formula	symmetry	case	theory	remark	result
Ce4Cu3PtIn2	Amm2	-	HSE12s	doubtful: the average over energy may be far from the value at the Fermi level itself, and can even change the other way	DOS near E_F (about ±0.4 eV) 1.241 states/eV per atom
In2GaBSb4	Pmm2	-	MS-PBEl	-	DOS near E_F (about ±0.4 eV) 0.075 states/eV per atom
orthorhombic ordered Sc3.5Ga1.5N	Cmmm, #65	neutral gallium-on-nitrogen antisite, simulation box of 24 atoms	HSE06	-	DOS near E_F (about ±0.4 eV) 0.461 states/eV per atom
tetragonal V2Pd	P4/nmm, #129	neutral palladium-on-vanadium antisite (next to 4 Pd and 4 V), simulation box of 24 atoms	PBEsol	-	DOS near E_F (about ±0.4 eV) 0.976 states/eV per atom
rhombohedral YNi4GaAl2	R-3m, #166	-	r2SCAN	doubtful: the average over energy may be far from the value at the Fermi level itself, and can even change the other way	DOS near E_F (about ±0.4 eV) 0.466 states/eV per atom
tetragonal ordered Zr0.75Ti0.25N	I4/mmm, #139	phosphorus substituting for nitrogen (next to 1 Ti and 5 Zr), 1 out of 16	LDA	-	DOS near E_F (about ±0.4 eV) 0.410 states/eV per atom
Pd3Al	P4/mbm	neutral H interstitial, 32-atom cell	HSE06	-	DOS near E_F (about ±0.4 eV) 0.324 states/eV per atom
hexagonal Hf5ZnSb3	P63/mcm, #193	indium substituting for antimony, dopant: In, 16.7%	r2SCAN	-	DOS near E_F (about ±0.4 eV) 0.470 states/eV per atom
triclinic ScZr4N	P-1, #2	neutral zirconium self-interstitial, simulation box of 36 atoms	HSE06	-	DOS near E_F (about ±0.4 eV) 0.582 states/eV per atom
monoclinic Fe3H4O2F8	C2/m, #12	-	PBEsol	not the ground state	DOS near E_F (about ±0.4 eV) 0.412 states/eV per atom; spin polarisation of the electronic states near the Fermi level -96.91 %; maximum site-projected spin moment 3.918 Bohr magnetons
monoclinic NbAsSe5	P21/m, #11	-	LDA	-	DOS near E_F (about ±0.4 eV) 0.314 states/eV per atom
Fe3Ge	Fm-3m	Ag substituting for Fe (next to 8 Fe), 1 in 24	r2SCAN	-	DOS near E_F (about ±0.4 eV) 0.721 states/eV per atom; spin polarisation of the electronic states near the Fermi level -45.54 %; net μ_spin per cell 51.94 Bohr magnetons; maximum site-projected spin moment 2.628 Bohr magnetons
Pt3S2Se2Te2	P3m1	-	MGGAC	-	DOS near E_F (about ±0.4 eV) 0.286 states/eV per atom
D019 WIr3	P63/mmc, #194	manganese substituting for tungsten, dopant: Mn, 16.7%	PBEsol	-	DOS near E_F (about ±0.4 eV) 0.581 states/eV per atom; spin polarisation of the electronic states near the Fermi level 18.25 %; net μ_spin per cell 3.569 Bohr magnetons; maximum site-projected spin moment 3.251 Bohr magnetons
cubic Ca6RuO8	Fm-3m, #225	-	vdW-DF-C09	-	DOS near E_F (about ±0.4 eV) 0.267 states/eV per atom; spin polarisation of the electronic states near the Fermi level -93.71 %; maximum site-projected spin moment 1.386 Bohr magnetons
hexagonal CaRu6P4	P-6m2, #187	sulfur substituting for phosphorus (9-fold site), 1 out of 12	PBEsol	-	DOS near E_F (about ±0.4 eV) 0.544 states/eV per atom
tetragonal ZrRh6Ga	P4/mmm, #123	-	r2SCAN	-	DOS near E_F (about ±0.4 eV) 0.819 states/eV per atom
orthorhombic CoCrP2	Pmc21, #26	neutral vacancy on the cobalt sublattice, simulation box of 32 atoms	PBEsol	-	DOS near E_F (about ±0.4 eV) 0.672 states/eV per atom; spin polarisation of the electronic states near the Fermi level -4.14 %; net μ_spin per cell 5.435 Bohr magnetons; maximum site-projected spin moment 0.746 Bohr magnetons
A15 Nb3Au	-	iridium substituting for niobium, 1 out of 24	HSE06	-	DOS near E_F (about ±0.4 eV) 0.901 states/eV per atom
orthorhombic Au2Sn2Sb	Cmc21, #36	-	PBEsol	-	DOS near E_F (about ±0.4 eV) 0.389 states/eV per atom
tetragonal K3Cu2F7	I4/mmm, #139	neutral vacancy on the fluorine sublattice (site 3 of 3), simulation box of 24 atoms	LDA	-	DOS near E_F (about ±0.4 eV) 0.326 states/eV per atom; net μ_spin per cell 0.010 Bohr magnetons; maximum site-projected spin moment 0.010 Bohr magnetons
rhombohedral Al4Zr2C5	R-3m, #166	fluorine substituting for carbon (next to 3 Al and 3 Zr), 1 out of 20	r²SCAN+D3(BJ)	-	DOS near E_F (about ±0.4 eV) 0.124 states/eV per atom
trigonal TiMo2Se6	P3m1, #156	neutral vacancy on the molybdenum sublattice (site 1 of 2), simulation box of 36 atoms	GFN1-xTB (tight binding)	doubtful: it relaxed to a cell whose proportions differ from the given one's by over 8%	DOS near E_F (about ±0.4 eV) 0.709 states/eV per atom
monoclinic Y3Ag3Al7Ge	Cm, #8	near configuration	PBEsol	-	DOS near E_F (about ±0.4 eV) 0.392 states/eV per atom; defect–defect interaction energy (negative if attractive) 0.038 eV